Calculated properties

Formula	Functional	Remark	Adatom adsorption energy, E_ads = E(slab+atom) − E(slab) − E(atom) [eV]
N_1 on clean MgO(100)	DFT (PBEsol)	not checked against measurements	-1.491